Simulation summary

| Compound | System | Method | Remark | Peak cross-section of the O K-edge absorption (1st of 3 peaks) [Mb] | Peak cross-section of the O K-edge absorption (2nd of 3 peaks) [Mb] | Peak cross-section of the O K-edge absorption (3rd of 3 peaks) [Mb] |
|---|---|---|---|---|---|---|
| amorphous InGaZnO₄ (a-InGaZnO₄) | O atom (of a hydroxyl; neighbours Ga at 2.02 Å (which has 5 O), In at 2.28 Å (6 O), In at 2.33 Å (5 O); H at 0.983 Å; 0.98 Å from the defect) at interstitial H (charge +1; as a hydroxyl; nearest metals In at 2.5 Å, In at 2.7 Å, In at 2.7 Å, Ga at 2.7 Å and Ga at 2.8 Å), 1 eV line broadening, absolute energy scale set by the measured peak of ZnO | r2SCAN with half a core hole | not checked against measurements; a learned potential made the glass | 1.07 | 1.07 | 0.74 |